When ScGe2TaO6 (Fm-3m) (at 1.5 GPa) is calculated with r²SCAN, the lattice constant a is 7.994 Å, the density is 6.074 g/cm³, the mean distance to the nearest neighbour is 2.141 Å, the shortest distance from O to its first shell of neighbours is 1.960 Å, the longest distance from O to its first shell of neighbours is 2.038 Å and the change in volume is -0.830 %. We ran PBEsol on Pt3NiGeSi3 (Pm) (at 2.5 GPa) and found that its lattice constant a is 5.466 Å, its lattice constant b is 3.552 Å, its lattice constant c is 5.880 Å, its density is 11.65 g/cm³, its mean distance to the nearest neighbour is 2.374 Å and its shortest distance from Ni to its first shell of neighbours is 2.347 Å. We ran PBEsol on Ba2ZrSnO6 (P4/mmm) and found that its lattice constant a is 5.857 Å, its lattice constant c is 4.172 Å, its density is 6.735 g/cm³, its mean distance to the nearest neighbour is 2.242 Å, its shortest distance from Zr to its first shell of neighbours is 2.079 Å and its longest distance from Zr to its first shell of neighbours is 2.086 Å. We ran PBEsol on GeZr4O10 (I4/mmm) (at 12 GPa) and found that its lattice constant a is 3.497 Å, its lattice constant c is 24.77 Å, its density is 6.549 g/cm³, its mean distance to the nearest neighbour is 2.135 Å, its shortest distance from O to its first shell of neighbours is 2.102 Å and its longest distance from O to its first shell of neighbours is 2.519 Å. We ran PBEsol on Y2TaNbO8 (C2) (+2.4% biaxial strain in the (010) plane) and found that its lattice constant a is 7.126 Å, its lattice constant b is 10.71 Å, its lattice constant c is 5.168 Å, its density is 6.445 g/cm³, its mean distance to the nearest neighbour is 1.974 Å and its shortest distance from Y to its first shell of neighbours is 2.338 Å. When HfZr2Ti2N5 (I4/mmm) is calculated with PBE, the lattice constant a is 3.158 Å, the lattice constant c is 22.40 Å, the density is 7.832 g/cm³, the mean distance to the nearest neighbour is 2.203 Å, the shortest distance from Ti to its first shell of neighbours is 2.205 Å and the longest distance from Ti to its first shell of neighbours is 2.233 Å. We ran PBE on TiWO5 (I4mm) (at 9 GPa) and found that its lattice constant a is 5.127 Å, its lattice constant c is 8.793 Å, its density is 4.478 g/cm³, its mean distance to the nearest neighbour is 1.825 Å, its shortest distance from Ti to its first shell of neighbours is 1.821 Å and its longest distance from Ti to its first shell of neighbours is 1.865 Å. When La2FeCoO6 (P-1) (uniaxial strain ε = +1.5% along [100]) is calculated with PBEsol, the lattice constant a is 5.457 Å, the lattice constant b is 5.387 Å, the lattice constant c is 5.403 Å, the density is 7.224 g/cm³, the mean distance to the nearest neighbour is 2.008 Å and the shortest distance from O to its first shell of neighbours is 1.898 Å.